Simulation summary

## monoclinic HfO2 (P21/c), interstitial Mo, net spin 1 μB at charge +3 and 2 μB at charge +2, in a metastable form at charge +3
r2SCAN meta-GGA results
remark: such values missed their lab check
reorganization energy in charge state +3, from the optimized geometry of charge state +2: 0.89 eV
Huang–Rhys factor for lattice relaxation after the charge-state change +2 → +3, evaluated in charge state +3: 19
effective vibrational energy ħΩ of the charge +3 state along the +3/+2 configuration coordinate: 38 meV
reorganization energy in charge state +2, from the optimized geometry of charge state +3: 0.89 eV
Huang–Rhys factor for lattice relaxation after the charge-state change +3 → +2, evaluated in charge state +2: 20
effective vibrational energy ħΩ of the charge +2 state along the +3/+2 configuration coordinate: 37 meV